optPBE-vdW predicts that NiPtF6 (R-3) (remark: doubtful: the cell and its end members may not have kept one structure) has a mixing energy relative to PtF3 and NiF3 in the R-3c structure of -152.8 meV per atom.
rVV10 gives BeSe (P-3m1) a lowest zone-center optical phonon frequency (negative if imaginary) of 85.87 cm^-1.
rev-vdW-DF2 gives CdAg2SiSTe3 (Cm) a ΔE_f of -0.19 eV per atom.
vdW-DF-cx predicts that TlK2RbI4 (P2/m) has a ΔE_f of -1.65 eV per atom.
DFT-LDA gives CaLaS2 (P4/mmm) an elastic stiffness coefficient c13 of 23.58 GPa, an elastic stiffness coefficient c33 of 196.6 GPa, an elastic stiffness coefficient c44 of 29.16 GPa, a Voigt-Reuss-Hill Poisson ratio ν_VRH of 0.266, an aggregate compressional wave velocity V_P of 5.707 km s⁻¹ and a transverse acoustic velocity v_T in polycrystalline form of 3.222 km s⁻¹.
r2SCAN meta-GGA gives HgCd3Te4 (I-42m) an elastic stiffness coefficient c33 of 51.53 GPa, an elastic stiffness coefficient c44 of 19.89 GPa, a Voigt-Reuss-Hill Poisson ratio ν_VRH of 0.344, an aggregate compressional wave velocity V_P of 3.098 km s⁻¹, a transverse acoustic velocity v_T in polycrystalline form of 1.509 km s⁻¹ and an elastic Debye temperature θ_D of 153.8 K.
BEEF-vdW predicts that HfAl2N2 (R-3m) has a volume of 11.5 Å3/atom.
GGA-PBEsol gives TiWC2 (Amm2) a computed electronic band gap of 0.00 eV.